Calculated properties

According to r2SCAN+rVV10, the reaction HfCl4 → HfCl4 (which only trades Cl with the surface, and is left with no bond to it) on Si(100) (2×1) reconstructed surface with every dimer atom capped by one Cl (in-plane cell area 1.18 nm²) (remark: this method missed its lab check on barriers) has an activation barrier from the adsorbed state of 0.84 eV and a transition-state energy relative to the separated reactants of 0.51 eV. At the r2SCAN+rVV10 level, the etch step (*O)TiF3 + HF(g) + H2O(g) → *OH + H2O(g) + TiF4(g) (HF breaking the last Ti-O back bond, with H2O as the proton's relay; once the site has reacted with 2 HF; Ti in place of the reacting Si atom; the site also has a dative bond to *OH) on (101) surface of α-cristobalite SiO<sub>2</sub> with a single-silanol density of 4.9 nm⁻² (A<sub>cell</sub> = 1.63 nm²) (remark: this method missed its lab check on barriers; a higher saddle may lie on the way; the saddle covers only a later part of the step) shows an activation barrier (from an intermediate) of 0.64 eV, a transition-state energy relative to the separated reactants of -0.85 eV and an overall activation barrier including desorption (largest uphill energy difference from any state to a later one) of 1.87 eV. At the r2SCAN+rVV10 level, the etch step (*N)3Si(NH2) + HF(g) → (*N)3SiF + NH3(g) (HF replacing NH2, with a neighbouring group of the surface as the proton's relay) on β-phase Si<sub>3</sub>N<sub>4</sub> (10-10) surface functionalized with NH<sub>2</sub> at 4.5 groups/nm² and NH at 4.5 groups/nm² (A<sub>cell</sub> = 1.32 nm²) (remark: this method missed its lab check on barriers; a higher saddle may lie on the way; the saddle covers only part of the step) shows an activation energy from the adsorbed state of 0.64 eV, a transition-state energy relative to the separated reactants of -0.26 eV and a backward activation energy E<sub>a</sub>,b (adsorbed products as reference) of 1.26 eV.